DFT results

| compound | space group | case | functional | mean atomic volume [Å3/atom] |
|---|---|---|---|---|
| HfTa3Nb4 | I4/mmm | - | GGA-PBEsol | 17.9 |
| Cr2Mo3 | P4/mmm | +2.4% [001] uniaxial strain | PET-OMat-S (machine-learned potential) | 14.3 |
| CIN | R3m | - | HSE06+D3 | 28.2 |
| SrCoPdO6 | P-31m | +1% uniaxial strain along [0001] | r²SCAN | 13.1 |